| crystal | space group | case | method | remark | result | measured |
|---|---|---|---|---|---|---|
| As4Cd2GeSn | I-42m | - | DFT-HSE06 | doubtful: it includes the strain energy of another functional's geometry | enthalpy of formation -0.14 eV atom⁻¹ | - |
| O4SiZn2 phase II | - | Cr_{Zn} center, 1 in 12 | DFT-HSE06 | - | calculated largest energy gap near the Fermi level 2.308 eV; calculated highest occupied to lowest unoccupied eigenvalue gap 2.308 eV; total spin magnetic moment of the cell 4 μ_B; maximum local spin moment 3.284 μ_B | undoped O4SiZn2 (willemite, R-3): band gap 5.4 eV |